First-principles data

compound  symmetry  functional  magnetic moment [μ_B/atom]
In2Sn2Te3  R-3m  r2SCAN+rVV10  0.00
Li5SrPt  P4/mmm  r²SCAN  0.04
cubic Laves phase MgZn2  -  r²SCAN  0.00
BaPt2Cd4  P42/mnm  r²SCAN  0.00